Task: estimate the optB86b-vdW on r2SCAN geometries result for Na dissolved in trigonal divanadium nitride [P-31m, No. 162] (rich limits set by the pure elements or spontaneous vacancies, ignoring other compounds) (remark: the same calculation in r2SCAN missed its lab check).
Answer: equilibrium activation energy of diffusion by V vacancies, from its most stable site (V-rich) 5.18 eV and equilibrium activation energy of diffusion by V vacancies, from its most stable site (N-rich) 3.53 eV

Q: What does optB86b-vdW on r2SCAN geometries give for Na dissolved in hexagonal vanadium(III) nitride [P-6m2, No. 187] (rich limits set by the pure elements or spontaneous vacancies, ignoring other compounds) (remark: the same calculation in r2SCAN missed its lab check; a structure wasn't relaxed in its final electronic state; this route is in doubt)?
A: The equilibrium activation energy of diffusion by V vacancies, from its most stable site (V-rich) is 6.75 eV and the equilibrium activation energy of diffusion by V vacancies, from its most stable site (N-rich) is 4.01 eV.